First-principles data

r²SCAN+rVV10 gives benzaldehyde adsorbed on bare W(110) (coverage 0.88 per nm², intact) a d_min(C_ads-W_surf) of 2.18 Å, a d_min(O_ads-W_surf) of 1.97 Å, a maximum change in C–O bond length upon adsorption of 0.166 Å, a maximum adsorption-induced C–C bond length change of 0.076 Å and a maximum change in C–H bond length upon adsorption of 0.024 Å.